At the transition-state theory on rev-vdW-DF2//r2SCAN+rVV10 level, the reaction O-SiH2(NHtBu)* + iPrOH → O-SiH2(OiPr)* + tBuNH2 (co-reactant's ligand exchange; following O-H* + SiH2(NHtBu)2 → O-SiH2(NHtBu)* + tBuNH2; the grafted Si is bonded to one O of the surface) on low-cristobalite SiO2(101) carrying 4.9 single (Q³) SiOH groups per 100 Å² (1.63 nm² cell) (remark: r2SCAN+rVV10 missed its lab check on barriers; a higher saddle may lie on the way) shows a log10 of the rate constant of crossing the barrier in s⁻¹ (from the adsorbed state, 100 °C) of 3.2, a log10 of the rate constant of crossing the barrier in s⁻¹ (from the adsorbed state, 200 °C) of 5.1, a log10 of the rate constant of crossing the barrier in s⁻¹ (from the adsorbed state, 300 °C) of 6.3 and a log10 of the rate constant of crossing the barrier in s⁻¹ (from the adsorbed state, 400 °C) of 7.1.